formula & symmetry & system & method & result \\
\hline
AuPbSn & P63mc & (0001) surface & r2SCAN+rVV10 & surface energy 0.42 J/m² \\
Co$_{2}$TaSn & Fm$\bar{3}$m & - & DFT-PBEsol & formation energy -0.16 eV per atom \\
crystal of MoSe$_{2}$ grown at anion share 0.76 and a temperature of 1100 °C, with niobium doping of 10^19.8 per cm³ & - & - & VASP (PBEsol with hybrid band edges) & log10 of the holes per cm³ 18.83; log10 of the solubility per cm³ 20.77; supersaturation -0.672 eV \\
HfS$_{2}$ & P6$_{3}$mc & - & vdW-DF-cx & formation energy -1.62 eV per atom \\
AlN: AlN with 1 Sc and 2 H added, and 1 Al removed, in charge state +2, structure b974f4 & - & - & our DFT code (PBEsol) & energy from the start -0.04 eV \\
(101)-oriented Ba(OH)$_{2}$ surface & Pnma & - & r2SCAN+rVV10 & surface energy 0.40 J/m² \\
Pr$_{2}$FeAl$_{4}$Si$_{2}$ & I4/mmm & - & DFT-r2SCAN & volume 19.5 Å³ per atom \\
CsNaTe & P4/nmm & interstitial H & the study of a defect (r2SCAN+rVV10, against HSE06's band edges) & defect's formation energy in mid-gap, under the growth that favours it 2.10 eV \\
NbTcSb & F$\bar{4}$3m & - & DFT-PBE & density 8.51 g/cm³; energy above competing phases 208 meV/atom; cohesive energy 5.57 eV/atom; states at Fermi level 1.24 per eV per atom \\
(201)-oriented ThNH surface & Pnma & - & r2SCAN+rVV10 & ionization potential 4.53 eV \\
(001)-oriented Yb$_{2}$HfZrSb$_{2}$ surface & P$\bar{4}$m2 & - & r2SCAN+rVV10 & work function 2.60 eV \\
TlCu$_{5}$Se$_{3}$ & P4$_{2}$/mnm & - & DFT-r2SCAN & calculated band gap 0.07 eV \\
Li$_{2}$BaSrSb$_{2}$ & Pmn2$_{1}$ & - & r2SCAN+rVV10 & net magnetic moment 0.00 μB per atom \\
crystal of GaP grown at anion share 0.8 and a temperature of 1000 °C, with zinc doping of 10^19 per cm³ & - & - & VASP (PBEsol) & log10 of the holes per cm³ 19.00; log10 of the solubility per cm³ 20.21; supersaturation -0.614 eV \\
dolomite-type BaTi(BO$_{3}$)$_{2}$ & R$\bar{3}$ & - & r2SCAN+rVV10 & electrons' least distance to the next band, among the states near their edge 0.26 eV; holes' least distance to the next band, among the states near their edge 0.28 eV \\
(100)-oriented CaMgSi surface & Pnma & - & DFT-r2SCAN & barrier to splitting gaseous H2 in r2SCAN 0.18 eV; barrier to splitting adsorbed H2 in r2SCAN 0.26 eV; transition-state energy for splitting H2 in r2SCAN 0.18 eV; adsorption energy of whole H2 in r2SCAN -0.08 eV; energy of H2's fragments side by side in r2SCAN -0.32 eV \\
K$_{4}$GeO$_{4}$ & P$\bar{1}$ & - & DFT-r2SCAN & formation energy -1.82 eV per atom \\
GdO(OH) & P21/m & - & DFT-r2SCAN & calculated band gap 4.37 eV \\
RbBiF4 & P21/m & - & DFT-r2SCAN & volume 16.1 Å³ per atom \\
BN: monolayer hexagonal BN with 2 O added, and 1 B and 2 N removed, structure 957f96 & - & - & our DFT code (PBEsol) & energy from the start -2.38 eV \\
TiW$_{2}$Cu & P4/nmm & - & DFT-r2SCAN & formation energy -0.11 eV per atom \\
Ni$_{2}$RhPt$_{2}$ & I4mm & - & DFT-r2SCAN & lead of parallel spins over the best other order 5 meV per magnetic atom \\
(010)-oriented La$_{2}$CuGaSi surface & Cmcm & - & DFT-r2SCAN & surface energy 0.62 J/m² \\
Zr2CSb2 & R-3m & - & DFT-r2SCAN & volume 22.2 Å³ per atom \\
Ra3Ga2O5Br2 & I4/mmm & - & r2SCAN+rVV10 & net magnetic moment 0.00 μB per atom \\
ZrTa6B14 & P6/m & compare: mixture & RPBE against the same mixture & energy in RPBE above the mixture of its competing phases 45 meV per atom \\
ScPt3Ge & P4mm & - & DFT-r2SCAN & volume 18.1 Å³ per atom \\
(CH3)3Si–N(CC(F)(F)F)CC(F)(F)F at T = 100 °C & - & - & PySCF (B3LYP, small basis) & saddle energy on oxide 1.18 eV; reaction energy on oxide -0.73 eV; log10 of the selectivity for oxide 9.06 \\
Dy6Ni16Si7 & R3m & - & DFT-r2SCAN & density 8.76 g/cm³; energy above competing phases 100 meV/atom; states at Fermi level 0.70 per eV per atom \\
Ba$_{2}$PdPt & Fm$\bar{3}$m & - & DFT-PBE & calculated band gap 0.00 eV \\
(001)-oriented Ba$_{2}$LaRh$_{3}$Si$_{3}$ surface & Pmmn & - & r2SCAN+rVV10 & surface energy 0.37 J/m² \\
Zn2GaSe3Br & P1 & - & the study of doping limits (r2SCAN+rVV10, against HSE06's band edges) & p-type doping limit above the valence-band top 0.82 eV; n-type doping limit below the conduction-band bottom 0.99 eV; lower doping limit 0.82 eV \\